First-principles data

Compound & Space group & System & Functional & Magnetization M [μB per atom] \\
\hline
BaTi$_2$InO$_6$ & Cm & in the BaTi$_2$AlO$_6$ lattice & r²SCAN & 0.10 \\